{"compound": "zinc blende SiC", "system": "Na in an interstitial position", "method": "r²SCAN with HSE06 band edges + a hydrogenic model with r²SCAN's band mass", "remark": "a lower state may be missing", "(0/+1) defect level above the top of the valence band [eV]": 2.19, "(0/+1) defect level below the bottom of the conduction band [eV]": 0.04}
{"compound": "amorphous AlF3 model", "system": "ligand transfer F* + Si(CH3)4 → CH3* + SiF(CH3)3, which hands CH3 to a top Al atom (originally bonded to 5 F), 1.39 nm² slab cell", "method": "r²SCAN+rVV10", "remark": "one site of one small amorphous model", "difference in zero-point energy between the transition state and the adsorbed state (TS minus adsorbed) [eV]": -0.02, "zero-point energy correction to the transition-state energy, relative to the separated reactants [eV]": -0.02, "ΔZPE_ads (before reaction) [eV]": 0, "zero-point energy correction to the reaction energy, from separated reactants to separated products [eV]": -0.02}
{"compound": "the gas-phase dissociative electron attachment e⁻ + SbS → Sb + S⁻", "method": "CCSD(T)//ωB97X-D3(BJ)", "remark": "not checked against measurements", "0 K thermochemical threshold energy [eV]": 1.44}
{"compound": "the gas-phase dissociative ionization e⁻ + AlH2(AsH3) → AlH2⁺ + AsH3 + 2 e⁻", "method": "CCSD(T)//ωB97X-D3(BJ)", "remark": "not checked against measurements", "0 K thermochemical threshold energy [eV]": 7.52}
{"compound": "gas-phase dissociative electron attachment e⁻ + TiCl2(NEtMe) → TiCl(NEtMe)⁻ (rearranged) + Cl", "method": "B2GP-PLYP-D3(BJ)//ωB97X-D3(BJ)", "remark": "not checked against measurements; spin-contaminated", "0 K thermochemical threshold energy [eV]": 4.42}
{"compound": "beta-Si3N4", "system": "Re-for-Si substitution, net magnetization 1 μB (q = +2), 2 μB (q = +1)", "method": "HISS + one-dimensional multiphonon theory with HSE06 coupling", "remark": "other routes probably dominate; such values missed their lab check badly, and real capture can be far faster", "σp (direct multiphonon, 300 K, q = +1) [cm²]": 4.5e-21}
{"compound": "heavily As-doped 4H-SiC (P6_3mc) with 2.78% substitution on the C sublattice (1.3×10²¹ cm⁻³)", "system": "ordered neutral h-site dopants, 4 Si neighbors, undoped-host lattice (r2SCAN), site sym. 3m, w/o SOC", "method": "r²SCAN", "remark": "the same calculation in HSE06 missed its lab check; another form is close in energy, and other methods may prefer it", "calculated Eg(doped) − Eg(undoped), taken between host-like band edges [eV]": -0.225}
{"compound": "Hf dopant on the Al sublattice at the (21-30)-plane 180° domain wall in wurtzite AlN", "system": "IDB*-type boundary kinked every 2½ cells, advancing by displacement of its kinks, defect in the +1 charge state, 123 Å² of wall per defect", "method": "PBEsol on r²SCAN+rVV10 geometries", "remark": "not checked against measurements; uncorrected for its images' field, which can attract the wall", "barrier to the wall stepping through the defect in the more favorable direction [eV]": 0.979, "Ea for the wall step through the defect, harder direction [eV]": 0.986, "highest overall energy barrier for domain-wall motion past the defect in the easier direction [eV]": 1.456, "overall barrier to wall passage through the defect, higher-barrier direction [eV]": 1.456}
{"compound": "C", "space_group": "#227", "system": "substitutional S impurity, charge-state-specific ground-state geometry", "method": "DD-r²SCAN", "P_min (q = +1, EF at VBM), lowest principal value of the elastic dipole tensor Pij (P > 0 for expansion) [eV]": 18.3, "middle principal elastic dipole moment at charge +1, Fermi level at VBM (sign convention: positive expands the crystal) [eV]": 26.1, "largest eigenvalue of the defect force-dipole tensor at charge +1, with the Fermi level at the valence band edge (positive when the defect expands the lattice) [eV]": 26.1}
{"compound": "Si0.5Ge0.5(100)(2×1) at 1 ML H coverage (one H on each dimer atom)", "system": "reaction Ge-H* + Si2H6 → Ge-SiH3* + SiH4, in-plane cell area 1.22 nm²", "method": "rev-vdW-DF2//r²SCAN+rVV10", "remark": "not checked against measurements; one random arrangement of the alloy", "ΔE, separated reactants → adsorbed products [eV]": -0.60, "energy of the separated products relative to the separated reactants [eV]": -0.44, "energy cost of desorbing the volatile by-product [eV]": 0.17}
{"compound": "(0001) surface of α-quartz (SiO2) with 9.7 geminal silanol groups per nm²", "system": "C atom (in C3H10N, which has no bond to the surface; bonded to 3 H and C) of reacted HNEtMe (turned into C3H10N (with H from the slab, with no bond to the surface)), adsorbed at an areal density of 0.70/nm²", "method": "r²SCAN ΔSCF on r²SCAN+rVV10 geometries", "remark": "not checked against measurements; other products may be lower", "core-level C 1s binding-energy shift (relative to C bonded to 3 H and C in gaseous HNEtMe) [eV]": 0.52, "initial-state part of the C 1s shift (relative to C bonded to 3 H and C in gaseous HNEtMe) [eV]": 1.26, "final-state (screening) part of the C 1s shift (relative to C bonded to 3 H and C in gaseous HNEtMe) [eV]": -0.74}
{"compound": "Al2O3", "space_group": "R-3c", "system": "corundum-type structure, in shear on (11-20) along [1-100], other stresses relaxed", "method": "RPBE", "remark": "not checked against measurements; in r2SCAN an instability sets in before the peak", "critical engineering shear strain at the stress peak [%]": 15.7}
{"compound": "BF3 on Si(111) terminated by one H atom per surface Si atom", "system": "not dissociated, surface concentration 0.87E14 cm-2", "method": "r²SCAN+rVV10", "adsorbate charge state from Bader charge analysis (net charge, electron gain negative) [e]": -0.04, "adsorbate-induced shift of the vacuum level [eV]": 0.06}
{"compound": "the reaction SiHI* → SiI* + H* on Si-terminated MnP-type RhSi(011) (axes b < a < c)", "method": "optB88-vdW//rev-vdW-DF2", "remark": "the same calculation in rev-vdW-DF2 missed its lab check", "activation energy from the adsorbed reactant [eV]": 0.30}
{"compound": "S + Hf system (two neutral atoms in free space)", "system": "sign convention: + for a positive Hf end, state: lowest found", "method": "scalar-relativistic r²SCAN", "dipole moment with the atoms 2 Å apart [D]": 3.72}
{"compound": "amorphous HfO2 with 6.7 OH per nm²", "system": "reaction Hf(NMe2)4 → HfC8H24N4(H)* (in which the surface's O-H bond parts, with what it took from the surface in brackets; Hf(NMe2)4 = tetrakis(dimethylamido)hafnium) at a full inhibitor layer of iodoethane (bound by EtI → C2H5* + I*; 1.7 per nm²), less one molecule per cell,, 1.19 nm² cell", "method": "ωB97M-V//r²SCAN+rVV10", "remark": "not checked against measurements; one patch of a glass that a learned potential made", "ΔE, separated reactants → adsorbed products [eV]": -2.55}
{"compound": "gas-phase reaction GaH2(NHtBu) → GaH + tBuNH2", "method": "PBE0-D3(BJ)", "remark": "not checked against measurements", "enthalpy change of the reaction at 298 K [kJ/mol]": 114.6, "reaction entropy at 298 K and 1 bar [J/(mol K)]": 144}
{"compound": "β-Ga2O3", "space_group": "C2/m", "system": "Mg on Ga's site, charge +1, spin 1, on the Ga site with 6 O at a mean 2.00 Å, about C1 symmetry, nucleus: Ga with 4 O at 1.81 to 1.92 Å, 1.92 Å from the atom with the most spin", "method": "r²SCAN on HSE06 geometries", "remark": "the isotropic part lacks core polarization; in a test radical the isotropic part was over 25% off the all-electron value", "Fermi contact term for ⁶⁹Ga [MHz]": -41.6, "⁶⁹Ga anisotropic hyperfine parameter b (A∥ = a + 2b) [MHz]": 0.86}
{"compound": "amorphous InGaZnO4 of low density (4.75 g/cm³)", "system": "O atom (bonded to 1 Ga and 2 Zn; 3.56 Å from the defect) at an O vacancy (charge +2; the missing O was bonded to 1 In and 3 Zn; nearest metals In at 2.0 Å, Zn at 2.0 Å, Zn at 2.3 Å, Zn at 3.1 Å and Zn at 3.2 Å)", "method": "LAK on r²SCAN geometries", "remark": "such values missed their lab check; a learned potential made the glass", "C_Q(¹⁷O) [MHz]": 4.18}
{"compound": "NiAl", "space_group": "#221", "system": "vacancy-mediated migration of Pd, substituting for Ni, as a complex with a vacant Ni site", "method": "PBEsol on r²SCAN geometries", "remark": "not checked against measurements", "vacancy–solute binding energy, positive for attraction [eV]": 0.02}
{"compound": "formation of [Pt(OH)6]²⁻(aq) and H⁺(aq) from [Pt(OH)5(H2O)]⁻(aq)", "method": "DLPNO-CCSD(T)/CBS//B3LYP-D4 plus ωB97M-V/SMD solvation with no outer waters and a literature proton hydration energy", "remark": "the same calculation in ωB97M-V/SMD missed its lab check; the method's mean absolute error on like measurements is 4.4 log units", "pKa (25 °C)": 9.8}
{"compound": "gas-phase reaction NbF4(NCO) → NbF4 + NCO", "method": "ωB97M(2)//PBE0-D3(BJ)", "remark": "not checked against measurements", "BDE at 298 K [kJ/mol]": 376.9}
{"compound": "amorphous In-Ga-Zn oxide (In:Ga:Zn = 2:1:3)", "system": "In atom (bonded to 6 O; 3.55 Å from the defect) at an O vacancy (charge 0; the missing O was bonded to 1 In and 2 Zn; nearest metals In at 1.2 Å, Zn at 2.3 Å, Zn at 2.4 Å, In at 3.0 Å and Zn at 3.1 Å)", "method": "r²SCAN", "remark": "not checked against measurements; a learned potential made the glass; includes a lasting rearrangement of the glass; with the core hole its sign may differ", "initial-state In 1s binding energy relative to the average for indium in the defect-free film [eV]": -0.13, "initial-state indium 1s core-electron binding energy minus that of the same atom without the defect [eV]": -0.18}
{"compound": "bixbyite In2O3", "space_group": "#206", "system": "B-for-In substitution, Wyckoff position 24d, coordinated by 6 O at an average distance of 2.19 Å", "method": "r²SCAN", "boron Bader net charge at a total defect charge of +4 [e]": 2.40, "boron Bader net charge at a total defect charge of +3 [e]": 2.42, "boron Bader net charge at a total defect charge of +2 [e]": 2.41, "boron Bader net charge at a total defect charge of 0 [e]": 2.41}
{"compound": "Si4O5N2/Si(001)", "system": "Si atom (bonded to 3 Si at 2.35 to 2.45 Å; 2.4 Å from the defect's centre; 3.3 Å into the Si from the interface) at a Si vacancy (charge -1; spin moment 1 μB; 1.8 Å into the Si from the interface) in a stack", "method": "HSE", "remark": "one small model of the interface", "IAO-derived net atomic charge q(Si) in the ground state [e]": -0.18}
{"compound": "free-standing 2H-phase MoSe2 monolayer with one Se atom replaced by NH2", "method": "rev-vdW-DF2", "remark": "a lower bound, as the guest's own compounds aren't counted; not checked against measurements", "neutral-defect formation energy (molybdenum-rich, N from gaseous N2, H from gaseous H2) [eV]": 0.33, "neutral-defect formation energy (selenium-rich, N from gaseous N2, H from gaseous H2) [eV]": 1.26}
{"compound": "CuAl2", "space_group": "I4/mcm", "system": "free-standing 0.57 nm thick (110) film, 5 atomic layers, both faces Al-terminated and cut 1.35 Å above the next Al layer, with 4.9 F atoms/nm² adsorbed in an ordered layer on the top face, 300 K, current along [1-1-1]", "method": "r²SCAN", "remark": "not checked against measurements", "ballistic conductance per unit width for a Fermi level shift of -0.2 eV [G₀/nm]": 4.02, "ballistic conductance per unit width for a Fermi level shift of -0.1 eV [G₀/nm]": 4.43, "ballistic conductance per unit width for a Fermi level shift of +0.1 eV [G₀/nm]": 4.82, "ballistic conductance per unit width for a Fermi level shift of +0.2 eV [G₀/nm]": 4.01}
{"compound": "bare copper(111)", "system": "MoO2Br2 adsorbed, at a gas pressure of 10 Pa, in a 0.88 nm² simulation cell", "method": "transition-state theory on r²SCAN+rVV10", "log10 of the equilibrium fractional coverage by the intact molecule at 250 °C, ignoring reactions": 0.0}
{"compound": "an isolated pair of neutral Tc and I atoms", "system": "lowest electronic state found, relative to the separate atoms", "method": "scalar-relativistic PBE0", "remark": "not checked against measurements", "pair potential V(r) at r = 0.8 Å [eV]": 642.4, "pair potential V(r) at r = 0.9 Å [eV]": 408.2, "pair potential V(r) at r = 1 Å [eV]": 266.8, "pair potential V(r) at r = 1.1 Å [eV]": 176.4, "pair potential V(r) at r = 1.2 Å [eV]": 116.6, "pair potential V(r) at r = 1.3 Å [eV]": 77.65}
{"compound": "bare NiSi(010), in the setting Pnma, whose b is the shortest axis", "system": "surface Ni atom (bonded to 4 Si, and to Cl of the adsorbate; 0.2 Å above the adsorbate-free surface's top heavy atom) beside reacted SiH2Cl2 (split into ClH2Si (on Ni and Si) and Cl (on Si)), coverage 0.89 per nm²", "method": "r²SCAN ΔSCF on r²SCAN+rVV10 geometries", "remark": "its lab check passed, but had no case like this; the thin slab distorts; the surface is metastable, as it has a lower form; its calibration, in a metal, may not carry over; other products may be lower", "Ni 2p3/2 XPS peak position on a Fermi-referenced binding-energy scale calibrated with one measured line [eV]": 852.81}
{"compound": "Ni interstitial impurity inside a free-standing trigonal-prismatic (2H) MoTe2 monolayer", "method": "rev-vdW-DF2", "remark": "such values missed their lab check", "(0/+1) defect level above the top of the valence band [eV]": -0.17, "(0/+1) defect level below the bottom of the conduction band [eV]": 1.27, "charge-state transition energy E(+1/0) on the absolute vacuum scale [eV]": -5.25, "(-1/0) defect level above the top of the valence band [eV]": 1.22, "(-1/0) defect level below the bottom of the conduction band [eV]": -0.11, "charge-state transition energy E(0/-1) on the absolute vacuum scale [eV]": -3.86}
{"compound": "gaseous Zr(OMe)⁺", "system": "triplet, cation of: methoxozirconium", "method": "ωB97X-D3(BJ)", "Hirshfeld charge on Zr [e]": 1.00, "Hirshfeld fragment charge of CH3O [e]": 0.00, "Hirshfeld atomic spin population of zirconium": 1.99, "Hirshfeld spin population on the methoxy ligand": 0.01}